Calculated properties

r2SCAN run on La4PtIn12 in No. 229 finished: computed band gap = 0.00 eV
r2SCAN run on HfCo7 in P4/mmm finished: nearest-neighbour Co–Co distance = 2.41 angstrom, minimum Hf–Co interatomic distance = 2.58 angstrom
r2SCAN run on YCo2CP in No. 63 finished: Y-site Vzz = 5.24 ×10²¹ V/m², ηQ(Y) = 0.57, Co-site Vzz = 2.41 ×10²¹ V/m², ηQ(Co) = 0.85, modulus of the cobalt nuclear quadrupole coupling e²Qq/h = 24.5 MHz, highest nuclear quadrupole resonance frequency of cobalt = 4.85 MHz
r2SCAN run on Rb2Pd(IO3)6 in R-3 finished: Rb-site Vzz = 3.61 ×10²¹ V/m², ηQ(Rb) = 0.00, modulus of the rubidium nuclear quadrupole coupling e²Qq/h = 11.7 MHz, highest nuclear quadrupole resonance frequency of rubidium = 5.83 MHz, I-site Vzz = -54.9 ×10²¹ V/m², ηQ(I) = 0.32
r2SCAN run on ordered Hf0.5Ti0.5Fe2 in No. 216 (remark: metallic, and in good metals electrons carry most of the heat) finished: ratio of bulk modulus to shear modulus = 1.62, longitudinal wave speed cL = 5.54 km s⁻¹, shear wave velocity = 3.22 km s⁻¹, average sound speed v_avg = 3.58 km s⁻¹, θ_Debye = 443 K, minimum lattice thermal conductivity = 1.2 W m⁻¹ K⁻¹
r2SCAN run on LaOTeS2 in No. 129 finished: 450 nm reflectance = 48 %, 550 nm reflectance = 54 %, 633 nm reflectance = 63 %, 650 nm reflectance = 64 %
r2SCAN run on Rb2InPuO6 in No. 225 finished: me* (DOS) = 4.7 m_e, Nc at 300 K = 2.5e+20 per cm³, separation between the lowest conduction band and the next one of the same spin = 0.00 eV, mh = 3.6 m_e, density-of-states mass md* for holes = 7.7 m_e, effective density of states for holes at T = 300 K = 5.3e+20 per cm³
r2SCAN run on Mg8Ir2Zn in C2/m finished: avg. Bader charge (Mg) = 1.46 e, avg. Bader charge (Ir) = -4.53 e, avg. Bader charge (Zn) = -2.65 e